When the reaction O-H* + O-SnMe3* → (O)2SnMe2* + CH4 (later ligand exchange; following O-H* + SnMe4 → O-SnMe3* + CH4; the grafted Sn is bonded to one O of the surface) on amorphous SiO2 with 4.1 OH per nm² (1.45 nm² cell) is calculated with transition-state theory on rev-vdW-DF2//r2SCAN+rVV10 (remark: r2SCAN+rVV10 missed its lab check on barriers; may be largely strain; one patch of a glass that a learned potential made), the log10 of the rate constant of crossing the barrier in s⁻¹ (100 °C) is -6.0, the log10 of the rate constant of crossing the barrier in s⁻¹ (200 °C) is -2.4, the log10 of the rate constant of crossing the barrier in s⁻¹ (300 °C) is 0.0 and the log10 of the rate constant of crossing the barrier in s⁻¹ (400 °C) is 1.6.